DFT results

Ta$_2$O$_5$ (amorphous), reaction Ta-O + HBr → Ta-Br + H-O of one molecule with one Ta-O bond, reacting Ta–O bond of 2.01 Å, one selected for a low-lying TS, attacked Ta 5-fold coordinated by O, leaving O with 3 Ta neighbours at 100° and 141° to the bond, molecule not yet present by r2SCAN+rVV10 (remark: a learned potential made the glass) → net atomic charge on the attacked Ta (Bader) 2.91 e, leaving O Bader charge -1.26 e